Simulation summary

Q: What does HSE06 hybrid DFT give for interstitial Rh in diamond cubic Si (Fd-3m) (charge 0, spin 1/2, about C2v symmetry, nucleus: Si with 4 Si at 2.35 to 2.36 Å, 4.44 Å from the atom with the most spin, mean of 4 alike) (remark: sensitive to the k-mesh; the isotropic part lacks core polarization)?
A: The isotropic ²⁹Si hyperfine coupling a is -12.7 MHz and the axial ²⁹Si hyperfine coupling b (A∥ = a + 2b) is -1.80 MHz.